Calculated properties

Task: estimate the optB88-vdW result for tetragonal Ag4Cu4Rh (I4/mmm).
Answer: density of states within about 0.2 eV of the Fermi level 0.372 states/eV per atom